Calculated properties

Q: What does DD-r2SCAN give for the Ba_Hf–Ta_Hf complex in baddeleyite-type HfO2 (net spin 1 μB at charge -2 and 2 μB at charge -3) (remark: the spin is unsure; the pair isn't bound at some charges; such values missed their lab check)?
A: The E_rel (q = -2, from the q = -3 geometry) is 0.88 eV, the HR factor, q = -2, starting at the q = -3 geometry is 19, the effective vibrational energy ħΩ of the charge -2 state along the -2/-3 configuration coordinate is 40 meV, the E_rel (q = -3, from the q = -2 geometry) is 0.79 eV, the HR factor, q = -3, starting at the q = -2 geometry is 17 and the effective vibrational energy ħΩ of the charge -3 state along the -2/-3 configuration coordinate is 38 meV.

Task: estimate the HISS result for interstitial O next to interstitial O in β-Si3N4 (space group P63/m) (net spin 0 μB at charge -2 and 1 μB at charge -3, in a metastable form at charge -2) (remark: a lower electronic state was found; one charge is never the lowest (negative U); the pair isn't bound at some charges; from an extrapolated curve; such values missed their lab check).
Answer: E_rel (q = -3, from the q = -2 geometry) 4.47 eV and HR factor, q = -3, starting at the q = -2 geometry 100

Q: What does HSE06 hybrid DFT give for the Sc_Si–H_i complex in 4H-SiC (space group P63mc) (on the quasi-cubic site of Si, net spin 1 μB at charge -1 and 0 μB at charge -2, in a metastable form at charge -1) (remark: one charge is never the lowest (negative U); such values missed their lab check)?
A: The E_rel (q = -1, from the q = -2 geometry) is 0.44 eV, the HR factor, q = -1, starting at the q = -2 geometry is 8.9, the effective vibrational energy ħΩ of the charge -1 state along the -1/-2 configuration coordinate is 43 meV, the E_rel (q = -2, from the q = -1 geometry) is 0.68 eV, the HR factor, q = -2, starting at the q = -1 geometry is 11 and the effective vibrational energy ħΩ of the charge -2 state along the -1/-2 configuration coordinate is 56 meV.

Task: estimate the DD-r2SCAN result for Mg_Al in rhombohedral perovskite LaAlO3 (net spin 1 μB at charge 0 and 0 μB at charge -1) (remark: from an extrapolated curve; such values missed their lab check).
Answer: E_rel (q = 0, from the q = -1 geometry) 1.00 eV and HR factor, q = 0, starting at the q = -1 geometry 28

Task: estimate the HISS result for the Zn_Al–V_Al complex in wurtzite AlN (net spin 2 μB at charge 0 and 3 μB at charge -1) (remark: the spin is unsure; may be a broken-symmetry spin state; such values missed their lab check).
Answer: E_rel (q = 0, from the q = -1 geometry) 0.84 eV, HR factor, q = 0, starting at the q = -1 geometry 13, effective vibrational energy ħΩ of the charge 0 state along the 0/-1 configuration coordinate 57 meV, E_rel (q = -1, from the q = 0 geometry) 0.66 eV, HR factor, q = -1, starting at the q = 0 geometry 9.8 and effective vibrational energy ħΩ of the charge -1 state along the 0/-1 configuration coordinate 57 meV

Task: estimate the r2SCAN meta-GGA result for Sc on Hf's site next to a vacancy of O in HfZrO4 (space group Pc) (on the O site with 2 Hf + 1 Zr neighbours at a mean 2.11 Å, net spin 1 μB at charge -2 and 0 μB at charge -3, in a metastable form at charge -2) (remark: the pair isn't bound at some charges; from an extrapolated curve; such values missed their lab check).
Answer: E_rel (q = -3, from the q = -2 geometry) 0.69 eV and HR factor, q = -3, starting at the q = -2 geometry 22

Task: estimate the HISS result for S_O in rutile SnO2 (space group P42/mnm) (net spin 1 μB at charge +1 and 0 μB at charge 0) (remark: one charge is never the lowest (negative U); such values missed their lab check).
Answer: E_rel (q = +1, from the q = 0 geometry) 0.94 eV, HR factor, q = +1, starting at the q = 0 geometry 28, effective vibrational energy ħΩ of the charge +1 state along the +1/0 configuration coordinate 27 meV, E_rel (q = 0, from the q = +1 geometry) 0.94 eV, HR factor, q = 0, starting at the q = +1 geometry 29 and effective vibrational energy ħΩ of the charge 0 state along the +1/0 configuration coordinate 25 meV

Q: What does HISS give for the Hf_In–W_In complex in InGaZnO4 (space group P2/m) (with its cations ordered, on the In site with 6 O neighbours at a mean 2.19 Å and the In site with 6 O neighbours at a mean 2.19 Å, net spin 1 μB at charge +3 and 2 μB at charge +2, in a metastable form at charge +3) (remark: the pair isn't bound at some charges; such values missed their lab check)?
A: The E_rel (q = +3, from the q = +2 geometry) is 1.02 eV, the HR factor, q = +3, starting at the q = +2 geometry is 24, the effective vibrational energy ħΩ of the charge +3 state along the +3/+2 configuration coordinate is 38 meV, the E_rel (q = +2, from the q = +3 geometry) is 1.06 eV, the HR factor, q = +2, starting at the q = +3 geometry is 26 and the effective vibrational energy ħΩ of the charge +2 state along the +3/+2 configuration coordinate is 36 meV.

Q: What does DD-r2SCAN give for Pt_Ti in antiferrodistortive SrTiO3 (net spin 1 μB at charge +1 and 0 μB at charge 0) (remark: depends on the cell's size; may include a distortion of the host itself; such values missed their lab check)?
A: The E_rel (q = +1, from the q = 0 geometry) is 0.78 eV, the HR factor, q = +1, starting at the q = 0 geometry is 13, the effective vibrational energy ħΩ of the charge +1 state along the +1/0 configuration coordinate is 47 meV, the E_rel (q = 0, from the q = +1 geometry) is 0.83 eV, the HR factor, q = 0, starting at the q = +1 geometry is 14 and the effective vibrational energy ħΩ of the charge 0 state along the +1/0 configuration coordinate is 50 meV.

Q: What does DD-r2SCAN give for La on Hf's site in HfSiO4 (space group I41/amd) (net spin 2 μB at charge +1 and 1 μB at charge 0) (remark: such values missed their lab check)?
A: The E_rel (q = +1, from the q = 0 geometry) is 0.97 eV, the HR factor, q = +1, starting at the q = 0 geometry is 27, the effective vibrational energy ħΩ of the charge +1 state along the +1/0 configuration coordinate is 28 meV, the E_rel (q = 0, from the q = +1 geometry) is 1.77 eV, the HR factor, q = 0, starting at the q = +1 geometry is 50 and the effective vibrational energy ħΩ of the charge 0 state along the +1/0 configuration coordinate is 31 meV.

Task: estimate the r2SCAN meta-GGA result for Cu_Ga in cubic GaAs (net spin 2 μB at charge 0 and 1 μB at charge -1) (remark: depends on the cell's size; such values missed their lab check).
Answer: E_rel (q = 0, from the q = -1 geometry) 0.05 eV, HR factor, q = 0, starting at the q = -1 geometry 3.2, effective vibrational energy ħΩ of the charge 0 state along the 0/-1 configuration coordinate 12 meV, E_rel (q = -1, from the q = 0 geometry) 0.06 eV, HR factor, q = -1, starting at the q = 0 geometry 3.4 and effective vibrational energy ħΩ of the charge -1 state along the 0/-1 configuration coordinate 13 meV

Q: What does DD-r2SCAN give for Au_Ga in beta-Ga2O3 (space group C2/m) (on the Ga site with 6 O neighbours at a mean 2.00 Å, net spin 1 μB at charge +1 and 0 μB at charge 0) (remark: such values missed their lab check)?
A: The E_rel (q = +1, from the q = 0 geometry) is 1.15 eV, the HR factor, q = +1, starting at the q = 0 geometry is 25, the effective vibrational energy ħΩ of the charge +1 state along the +1/0 configuration coordinate is 39 meV, the E_rel (q = 0, from the q = +1 geometry) is 1.29 eV, the HR factor, q = 0, starting at the q = +1 geometry is 32 and the effective vibrational energy ħΩ of the charge 0 state along the +1/0 configuration coordinate is 35 meV.

Q: What does HSE06 hybrid DFT give for N on O's site next to interstitial F in α-quartz SiO2 (space group P3221) (net spin 1 μB at charge +1 and 0 μB at charge 0) (remark: such values missed their lab check)?
A: The E_rel (q = +1, from the q = 0 geometry) is 1.41 eV, the HR factor, q = +1, starting at the q = 0 geometry is 25, the effective vibrational energy ħΩ of the charge +1 state along the +1/0 configuration coordinate is 48 meV, the E_rel (q = 0, from the q = +1 geometry) is 1.60 eV, the HR factor, q = 0, starting at the q = +1 geometry is 25 and the effective vibrational energy ħΩ of the charge 0 state along the +1/0 configuration coordinate is 56 meV.

Task: estimate the HISS result for the Mg_Ga–V_Ga complex in wurtzite GaN (space group P63mc) (net spin 2 μB at charge +2 and 1 μB at charge +1) (remark: the same atoms are lower as another defect; such values missed their lab check).
Answer: E_rel (q = +2, from the q = +1 geometry) 0.76 eV, HR factor, q = +2, starting at the q = +1 geometry 19, effective vibrational energy ħΩ of the charge +2 state along the +2/+1 configuration coordinate 36 meV, E_rel (q = +1, from the q = +2 geometry) 0.77 eV, HR factor, q = +1, starting at the q = +2 geometry 19 and effective vibrational energy ħΩ of the charge +1 state along the +2/+1 configuration coordinate 37 meV

Task: estimate the HISS result for the In_Si–In_Si complex in c-Si (net spin 0 μB at charge 0 and 1 μB at charge -1) (remark: such values missed their lab check).
Answer: E_rel (q = 0, from the q = -1 geometry) 0.20 eV, HR factor, q = 0, starting at the q = -1 geometry 12, effective vibrational energy ħΩ of the charge 0 state along the 0/-1 configuration coordinate 17 meV, E_rel (q = -1, from the q = 0 geometry) 0.23 eV, HR factor, q = -1, starting at the q = 0 geometry 11 and effective vibrational energy ħΩ of the charge -1 state along the 0/-1 configuration coordinate 21 meV

Q: What does r2SCAN with HSE06 band edges give for Ni_Ge in Ge-I (remark: an unsure finite-size correction; unreliable, as a larger cell changes the relaxation energy greatly; this method missed its lab check on levels)?
A: The relaxation energy E_rel (electron capture, initial charge 0) is 0.14 eV.